Within r2SCAN, Nb4MoCN4 (R3m) (at 7.5 GPa) is found to have a density of states N(E) averaged over approximately EF ± 0.2 eV of 0.404 states/eV per atom.

NbMoS4 (P-6m2) was studied in r2SCAN, where its density of states N(E) averaged over approximately EF ± 0.2 eV equals 0.447 states/eV per atom.

Zr2GeSn (P3m1, no. 156) was studied in revPBE, where its density of states N(E) averaged over approximately EF ± 0.2 eV equals 0.747 states/eV per atom.

Within PBE, Hf2ZrNbN4 (P3m1) (at 5 GPa) is found to have a density of states N(E) averaged over approximately EF ± 0.2 eV of 0.471 states/eV per atom.